MACE-MPA-0 (machine-learned potential) gives substitutional Al on the Zn site (AlZn) (6-fold site) in Y2AuZn5 in #11 (1/20 substitution) a ΔE_sub of -0.11 eV.

AM05 gives substitutional Cd on the Al site (CdAl) in AuCu2AlS4 in #121 (1/4 substitution) (remark: doubtful: it includes the strain energy of another functional's geometry) a ΔE_sub of 1.97 eV.

r²SCAN+SOC gives substitutional Au on the Pd site (AuPd) in Cu3Au-type PdCu3 (1/8 substitution) a ΔE_sub of 0.05 eV.

SevenNet-l3i5 (machine-learned potential) predicts that substitutional Cd on the Au site (CdAu) in ZrAuGe2 in #12 (1/8 substitution) has a ΔE_sub of 0.34 eV.